DFT results

| Crystal | Space group | System | Functional | Remark | Result |
|---|---|---|---|---|---|
| the aqueous reaction SiF(OSiH3)3 + H2SO4 → SiF(OSiH3)2(OS(O)2(OH)) + SiH3(OH) | - | undissociated molecules at 1 mol/L in pure water, no explicit solvent | PBE0-D3(BJ)/SMD//B3LYP-D4 | checked against only a few measurements | Gibbs energy of reaction at 25 °C 33.0 kJ/mol |
| Si(001)-(2×1):H with rebonded SB steps | - | reaction GeH2(g) + H* → GeH3* (insertion in a surface bond) at a surface Si atom that is rebonded to a step, 4.73 nm² supercell | HSE06-D3(BJ)//r2SCAN+rVV10 | not checked against measurements | adsorption energy before reaction (negative if bound) -1.11 eV; reaction energy (from the separated reactants to the product) -2.31 eV |
| O vacancy decorated with 2 F near the interface of amorphous SiO2 on amorphous InGaZnO4 (model no. 2) | - | 0.5 Å from interface 1 on the amorphous InGaZnO4 side | HISS | one site in one model; shallow levels aren't counted | stable charge across the gap of amorphous InGaZnO4 0.00 e |
| wurtzite aluminum nitride | P63mc | C–H defect pair (C_N–H_i), charge -1, spin 1/2, about Cs symmetry, nucleus: H with 1 C at 1.76 Å and 1 Al at 1.80 Å, part of the defect and with the most spin | DFT-HSE06 | this charge is never the stable one | principal ¹H hyperfine value (smallest in size) 692 MHz; principal ¹H hyperfine value (middle in size) 692 MHz; principal ¹H hyperfine value (largest in size) 711 MHz |
| O adatom overlayer on Co(0001) | - | supercell area of 0.85 nm² | harmonic free energies on rev-vdW-DF2 | not checked against measurements; rough, and ignores reactions | equilibrium coverage (200 °C, under 10 Pa of O2) 16.5 per nm²; equilibrium coverage (300 °C, under 10 Pa of O2) 15.3 per nm²; equilibrium coverage (400 °C, under 10 Pa of O2) 14.1 per nm² |
| wurtzite zinc(II) oxide | - | substitutional Sc impurity at the Zn site, net charge +1 per defect, number density 1 x 10^20/cm^3, scattering by free charge carriers excluded | r2SCAN + T-matrix and Boltzmann transport | this method missed its lab check on dopants that give free carriers; the defect's scattering is probably a little low | mean phonon-defect scattering rate (1.5 THz) 2.1 ns⁻¹; mean phonon-defect scattering rate (2 THz) 6.2 ns⁻¹; mean phonon-defect scattering rate (3 THz) 18 ns⁻¹; mean phonon-defect scattering rate (4 THz) 15 ns⁻¹ |
| amorphous SiO2 with 4.1 OH per nm² | - | reaction C2F3O2* + H* → CF3COOH at a full inhibitor layer of CF3COOH (bound by CF3COOH + OH* → C2O2F3* + H2O; 3.4 per nm²), 1.45 nm² cell | transition-state theory on ωB97M-V//r2SCAN+rVV10 | r2SCAN+rVV10 missed its lab check on layers' densities and losses; a lower path may exist; one patch of a glass that a learned potential made; the products lie above the transition state; the slab has a lower form | Arrhenius activation energy of the forward reaction (250 °C) 0.67 eV; log10 of the rate constant of the forward reaction in s⁻¹ (250 °C) 5.8 |
| otherwise H-saturated Ge(001)(2×1) | - | reaction Si2H6(g) → SiH3* + SiH3* (dissociative adsorption; SiH3 goes to the Ge atom and SiH3 to the Si atom) at the two atoms of one dimer (bare Ge and bare Si), 2.56 nm² supercell | transition-state theory on HSE06-D3(BJ)//r2SCAN+rVV10 with a ωB97M-V cluster correction | r2SCAN+rVV10 missed its lab check on barriers | log10 of the rate of crossing the barrier in s⁻¹ (from the gas at 1 Torr, per free site, 300 °C) -1.4; log10 of the rate of crossing the barrier in s⁻¹ (from the gas at 1 Torr, per free site, 400 °C) -0.9; log10 of the rate of crossing the barrier in s⁻¹ (from the gas at 1 Torr, per free site, 500 °C) -0.5; log10 of the rate constant of crossing the barrier in s⁻¹ (from the adsorbed state, 300 °C) 4.0; log10 of the rate constant of crossing the barrier in s⁻¹ (from the adsorbed state, 400 °C) 5.2; log10 of the rate constant of crossing the barrier in s⁻¹ (from the adsorbed state, 500 °C) 6.1 |
| short-circuited CoSi2(111)/ZnO(0001)/CoSi2(111) capacitor with a wurtzite film and Si-terminated electrodes | - | 8 cation layers thick, fluorite-structure CoSi2 strained to match the film, single domain with abrupt interfaces | PBEsol on r2SCAN+rVV10 geometries | the same calculation in r2SCAN+rVV10 missed its lab check; an electrode reconstructed; carriers spilled into the film in r2SCAN+rVV10, so barriers and fields reflect a pinned band edge, not the interface; includes any change in the interface's bonding | change in the electron barrier on polarization switching (pointing away from the electrode minus toward it) -0.82 eV |
| third transition state in the aqueous cleavage of the Hf-N bond of Hf(NH2)3-NHHf(NH2)3 (a cluster model of a nitrogen-rich nitride of Hf) by H3PO4 | - | 3 further explicit waters, etchant at 1 mol/L, a path on which the metal first binds the new group; at this point: Hf-O forms | B3LYP-D4/C-PCM | - | Hf-N distance (bond to the leaving group) 2.226 Å; magnitude of the imaginary frequency 104 cm-1; Hf-O distance (forming bond) 3.191 Å; angle between the forming bond and the bond to the leaving group 71 degrees |
| missing O atom near the interface of a HfO2 film on Si(001) | - | lower Si(001)/a-HfO2 interface (interface 2), 6.6 Å into the a-HfO2, site bonded to 3 Hf | TASK | one site in one model; a metastable level in HSE06; the same calculation in HSE06 missed its lab check | transition level above valence band of Si (+1/0) 1.00 eV |
| reaction of adsorbed cyclo[C(CHC)CCHCHCH] with adsorbed O to adsorbed cyclo[C(CHC)CCCHCH] and OH on Rh(211) | - | - | rev-vdW-DF2 | - | C-H distance in the transition state (breaking bond) 1.40 Å; H-O distance in the transition state (forming bond) 1.21 Å; magnitude of the transition state's imaginary frequency (rigid slab) 1363 cm-1; net Bader charge on the adsorbate in the transition state -1.37 e; zero-point correction to the forward barrier -0.14 eV |
| slab model of the orthorhombic Pca21 ZrO2 (100) surface (free-standing, 8 cation layers) | - | bare slab, in-plane cell relaxed, areas taken before relaxation, polar axis [001] | PBEsol on r2SCAN+rVV10 geometries | not checked against measurements; the film left that phase as it relaxed, and what it became depends on the search | excess energy per surface area (mean of both faces, relative to the crystal) 1.105 J/m²; energy relative to the bulk monoclinic (P21/c) phase 274.2 meV per cation; magnitude of the difference between its faces' vacuum levels 0.00 eV |
| Ir(111)-(2×2)-O (θ = 1/4, fcc sites) | - | Se atom (bonded to 2 H, and to Ir of the surface) of intact adsorbed H2Se, coverage = 0.98/nm2 | r2SCAN ΔSCF on r2SCAN+rVV10 geometries | not checked against measurements | core-level Se 3d5/2 binding-energy shift (relative to Se bonded to 2 H in gaseous H2Se, after adding the adsorbate-free surface's work function) -0.69 eV; initial-state part of the Se 3d5/2 shift (relative to Se bonded to 2 H in gaseous H2Se, after adding the adsorbate-free surface's work function) 2.54 eV; final-state (screening) part of the Se 3d5/2 shift (relative to Se bonded to 2 H in gaseous H2Se, after adding the adsorbate-free surface's work function) -3.23 eV |
| wet-etch step in which aqueous F⁻ with NH4⁺ cleaves the Si-Si bond of Si(SiH3)F2-SiH3 (cluster model of Si) | - | 3 more waters included explicitly, 1 mol dm⁻³ etchant with its components already associated, proceeds associatively | r2SCAN-D4/SMD//B3LYP-D4 | this method missed its lab check; the change with temperature is unreliable | log10 of the Eyring rate per bond in s⁻¹ (80 °C, 1 mol/L of preassociated etchant) 3.5 |
| Si–Ge bond oxidation in Si(GeH3)3-GeH3 (SiGe model cluster) by aqueous HO2⁻ | - | stepwise oxidation mechanism, 3 additional explicit waters, etchant concentration 1 mol/L | ωB97M-V/SMD//B3LYP-D4 | this method missed its lab check; the change with temperature is unreliable; ωB97M-V's barriers for Ge and SiGe are far above those from measured etch rates | Gibbs energy barrier at 80 °C (largest rise from the reactants or any minimum reached first) 79.8 kJ/mol; log10 of the Eyring rate per bond in s⁻¹ (80 °C, 1 mol/L of etchant) 1.1 |
| pristine free-standing h-BN monolayer with one N atom on its surface | - | - | RPBE-D3(0) on r2SCAN+rVV10 geometries | barely checked against measurements | binding energy (at its deepest site, against the free atom, positive if bound) 0.42 eV; energy relative to ½ N2 (at its deepest site) 4.61 eV |
| single gas-phase pair of neutral Co and Ge atoms | - | in the lowest electronic state located | scalar-relativistic r2SCAN | - | energy of the next electron configuration found above the lowest (2 Å apart) 0.52 eV |
| zinc-blende BP | F-43m | Ge on B's site, charge +1, no free-carrier scattering | PBEsol (partly with r2SCAN force constants) + T-matrix and Boltzmann transport | the same calculation in r2SCAN missed its lab check on dopants that give free carriers; from a small supercell, whose images affect the defect strongly | lattice thermal conductivity at 300 K (1e17 defects/cm³) 491 W/(m K); lattice thermal conductivity at 300 K (1e18 defects/cm³) 458 W/(m K); lattice thermal conductivity at 300 K (1e19 defects/cm³) 342 W/(m K); lattice thermal conductivity at 300 K (1e20 defects/cm³) 172 W/(m K); lattice thermal conductivity at 300 K (1e21 defects/cm³) 59.4 W/(m K) |
| single Zn adatom on monolayer MoS2 | - | - | DFT-PBEsol | the same calculation in r2SCAN+rVV10 missed its lab check on metal adatoms | adsorption energy from the free atom (negative if bound) -0.158 eV |
| YNi2Si2 | I4/mmm | J ⟂ [010] within the (101) surface plane, single crystal, Fuchs-Sondheimer-type diffuse surfaces with p = 0 | r2SCAN + a Boltzmann size-effect model | not checked against measurements; its bulk resistivity comes from a calculation that missed its lab check | thin-film resistivity at 295 K (5 nm thick) 21.8 μΩ cm; thin-film resistivity at 295 K (10 nm thick) 17.3 μΩ cm; thin-film resistivity at 295 K (20 nm thick) 15.1 μΩ cm |
| the (22-47)[1-100] symmetric tilt grain boundary in hcp Ru | - | - | r2SCAN + Landauer transport | this method missed its lab check; may not be converged | specific resistance 0.721 fΩ m²; mean electron reflection probability 55.9 %; Landauer conductance per area 0.7748 ×10¹⁵ S/m² |
| the gas-phase dissociative ionization e⁻ + POBr → PBr⁺ + O + 2 e⁻ | - | - | r2SCAN-D4//ωB97X-D3(BJ) | not checked against measurements | thermochemical threshold energy at 0 K 15.45 eV |
| Ti(0001) with 0.8 F/nm² on the terrace | - | etch step *TiF + *F → TiF2(g) (the Ti is an adatom, and takes F from the terrace), 1.19 nm² supercell | rev-vdW-DF2//r2SCAN+rVV10 | not checked against measurements; a higher saddle may lie on the way; its electronic state is in doubt; r2SCAN+rVV10's magnetism here may be an artefact; the open-shell product is less sure | overall barrier (largest rise from any state to a later one, desorption included) 4.48 eV |
| Co native oxide surface model: wurtzite CoO(0001), 5.7 OH/nm², all bridging | - | reaction O-H* + HfCl4 → O-HfCl3* + HCl at a full inhibitor layer of acetic acid (bound by AcOH + OH* → C2H3O2* + H2O; 5.7 per nm²), less one molecule per cell,, surface cell area 1.40 nm², p = 10 Pa | transition-state theory on r2SCAN+rVV10 | not checked against measurements; from a constrained structure, not a true saddle; the products lie above the transition state; with estimated vibrations | log10 of the net rate per site in s⁻¹, ignoring competing reactions (150 °C) -1.4; log10 of the net rate per site in s⁻¹, ignoring competing reactions (250 °C) 1.9; log10 of the net rate per site in s⁻¹, ignoring competing reactions (350 °C) 3.8 |
| amorphous Ta2O5 | - | reaction Ta-O + H2O → Ta-OH + H-O of one molecule with one Ta-O bond, at one 1.81 Å bond picked as typical, with the attacked Ta bonded to 5 O, and the leaving O to 2 Ta at an angle of 141° to the bond | r2SCAN+rVV10 | a learned potential made the glass; the attacked bond doesn't fully break | calculated gap of the cell at Γ (at the transition state) 3.69 eV; calculated gap of the cell at Γ (in the product) 3.73 eV |
| amorphous In-Zn oxide (In:Zn = 1:1) | - | In atom (with a share of the trapped electrons; neighbours O at 2.05, 2.18 and 2.22 Å; nearest metal In at 2.95 Å; 3.88 Å from the defect) at interstitial H (charge -1; as a hydroxyl; nearest metals In at 2.6 Å, In at 2.6 Å, Zn at 2.7 Å, In at 2.7 Å and In at 2.9 Å) | r2SCAN ΔSCF | not checked against measurements; a learned potential made the glass; it may ionize in a larger cell; metals trap two of the electrons, and in HSE06 such forms are almost never as stable as charge +1; without the cell's charged background, about 0.2 eV higher per unit of positive charge | core-level In 3d binding-energy shift (relative to its element's mean in the defect-free film) -0.16 eV |
| the gas-phase ion-pair formation e⁻ + HfCl4(PMe3) → HfCl4⁻ + PMe3⁺ + e⁻ | - | - | PBE0-D3(BJ)//ωB97X-D3(BJ) | not checked against measurements | thermochemical threshold energy at 0 K 7.58 eV |
| amorphous oxide of In and Zn in the atomic ratio 1:3 | - | Zn atom (bonded to 4 O at 1.95 to 2.00 Å), quenched sample no. 2, free of defects | HSE06 on r2SCAN geometries | such values missed their lab check; a learned potential made the glass | quadrupole coupling C_Q of ⁶⁷Zn -13.1 MHz |
| amorphous phase of In-Ga-Zn-O with 1:1:4 cation stoichiometry | - | O atom (bonded to 4 Zn; 3.55 Å from the defect) at an O vacancy (charge +2; the missing O was bonded to 2 Ga and 1 Zn; nearest metals Zn at 2.6 Å, Ga at 3.0 Å, Zn at 3.1 Å, Ga at 3.1 Å and In at 3.1 Å) | DFT-r2SCAN | such values missed their lab check; a learned potential made the glass; includes a lasting rearrangement of the glass | quadrupole coupling C_Q of ¹⁷O -2.17 MHz; field-gradient asymmetry η 0.59 |
| CpH adsorbed on Al-terminated RuAl(100) | - | - | detailed balance with unit sticking on rev-vdW-DF2 | this method missed its lab check on binding energies | log10 of the desorption rate constant in s⁻¹ (200 °C) 2.3; log10 of the desorption rate constant in s⁻¹ (300 °C) 5.0; log10 of the desorption rate constant in s⁻¹ (400 °C) 6.9 |
| rock-salt TiN | Fm-3m | F on N's site | DFT-PBEsol | not checked against measurements | isotropic principal value of the elastic dipole (positive if it expands the crystal) 8.1 eV |